DFT results

[rev-vdW-DF2] orthorhombic YTeI (No. 59): density ρ = 5.04 g/cc, decomposition energy (negative if stable) = 5 meV atom⁻¹
[DFT (r2SCAN)] tetragonal Au₂Hg₂Pb (No. 139): density ρ = 14.36 g/cc, decomposition energy (negative if stable) = 84 meV atom⁻¹, E_coh = 2.09 eV atom⁻¹, density of states at the Fermi energy = 0.25 per eV per atom
[DFT (r2SCAN)] orthorhombic EuTmCuS₃ (No. 63): density ρ = 6.43 g/cc, decomposition energy (negative if stable) = -18 meV atom⁻¹
[r²SCAN+rVV10] marcasite-type FeSe2 (Pnnm): density ρ = 7.28 g/cc, E_coh = 3.78 eV atom⁻¹; vs experiment: density 7.05 g/cm³ (marcasite, from X-ray cell)
[DFT (r2SCAN)] trigonal NiBN (No. 164): density ρ = 5.30 g/cc, decomposition energy (negative if stable) = 194 meV atom⁻¹, E_coh = 5.94 eV atom⁻¹, density of states at the Fermi energy = 0.35 per eV per atom
[r²SCAN+rVV10] cubic RaTe (No. 221): density ρ = 7.33 g/cc, E_coh = 3.98 eV atom⁻¹
[DFT (r2SCAN)] tetragonal NaInF₄ (No. 141): density ρ = 4.95 g/cc, decomposition energy (negative if stable) = 6 meV atom⁻¹, E_coh = 4.03 eV atom⁻¹
[r²SCAN+rVV10] orthorhombic CsRbPtGe (No. 40): density ρ = 5.82 g/cc, E_coh = 3.18 eV atom⁻¹
[DFT (r2SCAN)] tetragonal BaIr₂Al₂ (No. 129): density ρ = 9.26 g/cc, decomposition energy (negative if stable) = 71 meV atom⁻¹, E_coh = 5.45 eV atom⁻¹, density of states at the Fermi energy = 0.38 per eV per atom
[DFT (r2SCAN)] trigonal K₃V₅O₁₄ (No. 157): density ρ = 3.02 g/cc, decomposition energy (negative if stable) = -12 meV atom⁻¹, E_coh = 5.53 eV atom⁻¹
[DFT (r2SCAN)] triclinic Ir₃Te₄Se₂ (No. 2): density ρ = 9.60 g/cc, E_coh = 4.28 eV atom⁻¹, density of states at the Fermi energy = 0.21 per eV per atom
[DFT (r2SCAN)] hexagonal Ba₃NiCu₂ (No. 194): density ρ = 5.62 g/cc, E_coh = 3.05 eV atom⁻¹, density of states at the Fermi energy = 0.622 per eV per atom
[r²SCAN+rVV10] CdI2 (P42/nmc): density ρ = 4.99 g/cc, E_coh = 2.09 eV atom⁻¹; vs experiment: CdI2 (phase not stated): cohesive energy 1.82 eV per atom (heats of formation); CdI2 (α, hexagonal): density 5.67 g/cm³ (303 K)
[DFT (r2SCAN)] B2 ScRh (No. 221): density ρ = 7.42 g/cc, decomposition energy (negative if stable) = -132 meV atom⁻¹, E_coh = 5.81 eV atom⁻¹, density of states at the Fermi energy = 0.27 per eV per atom
[DFT (r2SCAN)] 9R-BaSiO₃: density ρ = 5.98 g/cc, decomposition energy (negative if stable) = 256 meV atom⁻¹, E_coh = 6.03 eV atom⁻¹; vs experiment: BaSiO3 (orthorhombic, P212121): density 4.399 g/cm³ (298 K)
[DFT (r2SCAN)] TiAs2-type HfSb₂: density ρ = 9.61 g/cc, decomposition energy (negative if stable) = -5 meV atom⁻¹, E_coh = 4.29 eV atom⁻¹, density of states at the Fermi energy = 0.16 per eV per atom